DFT results

| compound | space group | system | theory | remark | result |
|---|---|---|---|---|---|
| Pd9NiAg2 | P4/mmm | -1% biaxial strain in the (001) plane | GGA-PBEsol | doubtful: the k-mesh, or the interpolation on it, may be too coarse | total magnetic moment per atom 0.12 μB per atom |
| Cu2Al3 | I4/mmm | - | SCAN+rVV10 | - | N(E) within ~0.2 eV of EF 0.337 states/eV per atom |
| Ta2IrAl5 | C2/m | +1.2% uniaxial strain along [010] | HSE | - | N(E) within ~0.2 eV of EF 0.408 states/eV per atom; strain energy Es 1.726 meV atom⁻¹; σ (uniaxial, tension positive) 2.821 GPa |
| CaMn2P2 | I4/mmm | -0.5% biaxial strain in the (001) plane | GGA-PBEsol | - | volume per atom 14.3 Å^3/atom |
| BeMgO2 | I-42d | - | GGA-PBEsol | - | unit-cell edge length a 4.309 Å; unit-cell parameter c 7.814 Å; mass per unit volume 2.990 g/cm3; nearest-neighbor distance averaged over all atoms 1.747 Å |
| LiAgScAlSe4 | Aem2 | - | GGA-PBEsol | doubtful | hole conductivity effective mass (directional harmonic mean) 0.746 m0 |
| PbBi2S4 | R-3m | -3% biaxial strain in the (0001) plane, other dimensions held | HSE | - | calculated direct band gap 1.220 eV |
| pyrochlore calcium pyrotantalate | - | -1.6% uniaxial strain along [111] | r²SCAN | - | calculated direct band gap 2.683 eV |
| InAlPSb | R3m | - | r²SCAN | - | volume per atom 27.3 Å^3/atom |
| Pd2SnSb | Amm2 | - | mBEEF | doubtful: it includes the strain energy of another functional's geometry | formation energy from the elements -0.50 eV atom⁻¹ |
| YCoIn5 | P4/mmm | - | TM | - | reflectance at 589 nm 65.64 %; n at 589 nm 3.734; absorption index k at 589 nm 4.590; n at 193 nm 0.685; absorption index k at 193 nm 2.248 |
| InSbO2 | R-3m | - | GGA-PBEsol | - | elastic-constant Debye temperature TD 335.1 K |